{"compound": "monoclinic HfO2", "space_group": "P21/c", "system": "Mn on Hf's site, charge 0, spin 3/2, about C1 symmetry, nucleus: Hf with 7 O at 2.05 to 2.27 Å, 3.29 Å from the atom with the most spin", "method": "HSE06", "remark": "hardly checked against measurements for such a metal; the isotropic part lacks core polarization", "principal ¹⁷⁷Hf hyperfine value (smallest in size) [MHz]": 4.11, "principal ¹⁷⁷Hf hyperfine value (middle in size) [MHz]": 4.49, "principal ¹⁷⁷Hf hyperfine value (largest in size) [MHz]": 5.26}